Simulation summary

Hg (P6/mmm), Mg substituting for Hg (11-fold site), 1 in 27 by DFT-PBEsol -> ⟨d⟩ from the doped site to its 11 NNs 3.162 Å, relative change in mean atomic volume -1.502 %